Simulation summary

orthorhombic Hg$_2$CdSSe$_2$ in Imm2; TASK; calculated VBM–CBM gap: 0.65 eV
YGa2AlN4 in I-4; HSE; calculated VBM–CBM gap: 3.30 eV
tetragonal NbAu$_3$Te$_4$ in P$\bar{4}$2m; MVS; calculated VBM–CBM gap: 0.00 eV
trigonal Al$_3$Sr$_3$Si$_2$SbO$_{14}$ in P321, under biaxial strain of -0.75% in the (0001) plane; AM05; calculated VBM–CBM gap: 4.22 eV
hexagonal Zr$_4$C$_2$PSe in P$\bar{6}$m2, in the Ti$_4$C$_2$PSe lattice; HSE; calculated VBM–CBM gap: 0.00 eV
rhombohedral W$_2$As$_2$Se in R$\bar{3}$m; HSE06+D3(BJ); calculated VBM–CBM gap: 0.00 eV
monoclinic Sr$_6$AsP$_2$At$_3$ in C2/m, ordered C2/m structure with 67% unlike-atom pairs; HSE; calculated VBM–CBM gap: 2.32 eV
monoclinic InSbSe$_4$ in C2/m; rev-vdW-DF2; calculated VBM–CBM gap: 0.00 eV
Pd2CuGa in P4/mmm, +1.6% biaxial strain in the (001) plane; HSE; calculated VBM–CBM gap: 0.00 eV
hexagonal ZrNbN$_2$ in P$\bar{6}$m2, in the HfZrN$_2$ lattice; PBEsol+SOC; calculated VBM–CBM gap: 0.00 eV
tetragonal MoCrN$_2$ in P4/mmm; HSE (remark: doubtful); calculated VBM–CBM gap: 0.00 eV
monoclinic CuRhCa$_3$ in P2$_1$/m, under biaxial strain of +0.8% in the (100) plane; GGA-PBEsol; calculated VBM–CBM gap: 0.00 eV
tetragonal FeMnYGe$_2$ in I$\bar{4}$m2, under biaxial strain of -0.75% in the (001) plane; HISS; calculated VBM–CBM gap: 0.00 eV
monoclinic W$_2$Se in C2/m; r²SCAN; calculated VBM–CBM gap: 0.00 eV
orthorhombic NiPtRhOs in Pmmm, under biaxial strain of +3.6% in the (010) plane; rSCAN; calculated VBM–CBM gap: 0.00 eV
Ba2Ag2ZnO2S2 in I4/mmm; HSE; calculated VBM–CBM gap: 1.84 eV